First-principles data

BaAg2HfSe4 [I222] was studied in HSE06, where its calculated E_gap equals 1.46 eV. Within r2SCAN+rVV10, Cs5RuO4F2 [Amm2] is found to have a m*_DOS (electrons) of 12 m0, an effective DOS Nc (T = 300 K) of 9.8e+20 cm^-3, a separation between the lowest conduction band and the next one of the same spin of 0.79 eV, a spin splitting between the conduction band edges of 0.49 eV, a hole effective mass of 13 m0 and a hole DOS mass mdh of 8.6 m0. BaAu4In2 [I4/mcm] was studied in r2SCAN, where its volume-normalized absorption cross section of a small nanosphere in water (400–700 nm) equals 19 μm²/μm³ and its volume-normalized absorption cross section of a small nanosphere in water (700–1350 nm) equals 6.9 μm²/μm³. Within r2SCAN, Sr3Rh7Si2 [R-3m] is found to have a volume-normalized absorption cross section of a small nanosphere in water (400–700 nm) of 21 μm²/μm³ and a volume-normalized absorption cross section of a small nanosphere in water (700–1350 nm) of 4.2 μm²/μm³. Within r2SCAN+rVV10, BaZr4Se8 [R-3m] is found to have a reflectivity at 450 nm of 22 %, a reflectivity at 550 nm of 37 %, a reflectivity at 633 nm of 30 % and a reflectivity at 650 nm of 29 %. Mg3In4 [I4/mmm] was studied in r2SCAN, where its interband ε2 at 3 eV equals 4.6 and its interband ε2 at 5 eV equals 1.0. The 193Ir Mössbauer spectrum of La5Ru2Ir [I4/mcm] was studied in r2SCAN, where its Ir isomer shift δ (vs. Ir metal) equals 1.81 mm/s. Within r2SCAN+rVV10, BaIn2P2 [P6_3/mmc] is found to have an electric field gradient Vzz at Ba of -3.29 ×10²¹ V/m², a Ba-site field-gradient asymmetry parameter of 0.00, a magnitude of the Ba quadrupole coupling constant of 18.8 MHz, a Ba NQR frequency ν_NQR (highest line) of 9.38 MHz, an electric field gradient Vzz at In of -10.2 ×10²¹ V/m² and an In-site field-gradient asymmetry parameter of 0.00. Cu3SeS [P6_3mc] was studied in r2SCAN, where its volume-normalized absorption cross section of a small nanosphere in water (400–700 nm) equals 7.7 μm²/μm³ and its volume-normalized absorption cross section of a small nanosphere in water (700–1350 nm) equals 24 μm²/μm³. Within r2SCAN, LaNiGa3 [I-4m2] is found to have a magnitude of the Ni quadrupole coupling constant of 3.41 MHz and a Ni NQR frequency ν_NQR (highest line) of 1.71 MHz. potassium arsenide [P6_3/mmc] was studied in r2SCAN+rVV10, where its effective hole mass parallel to the ab plane equals 4.5 m0 and its m*h,∥c equals 3.2 m0. Within r2SCAN shifted to the HSE06 gap, Ag2Cu2TeO6 [C2/m] is found to have a calculated onset energy in excess of the band gap Eg of 0.15 eV, a lowest photon energy with direct absorption coefficient α_dir ≥ 10 μm⁻¹ of 2.74 eV, a coefficient of direct absorption for 589 nm light of 0.00 per μm and a η_max of an ideal 0.5 μm thick solar cell (direct transitions only) of 12.5 %. Within r2SCAN+U, La2CuIrO6 [P21/m] is found to have a spontaneous magnetization of 0.093 T and a DOS spin polarization at EF of -86 %. AlH2P3O10 [P2_1/c] was studied in r2SCAN shifted to the HSE06 gap, where its lowest photon energy with direct absorption coefficient α_dir ≥ 1 μm⁻¹ equals 8.82 eV, its calculated onset energy in excess of the band gap Eg equals 0.82 eV, its lowest photon energy with direct absorption coefficient α_dir ≥ 10 μm⁻¹ equals 9.82 eV, its coefficient of direct absorption for 589 nm light equals 0.00 per μm and its η_max of an ideal 0.5 μm thick solar cell (direct transitions only) equals 0.0 %. Ca2LaAg [P4mm] was studied in r2SCAN, where its C11 equals 48.9 GPa, its C12 equals 14.0 GPa, its C13 equals 18.6 GPa, its C33 equals 35.0 GPa, its C44 equals 17.5 GPa and its C66 equals 13.0 GPa. Cr4GeSe8 [F-43m] was studied in r2SCAN, where its calculated E_gap equals 0.00 eV.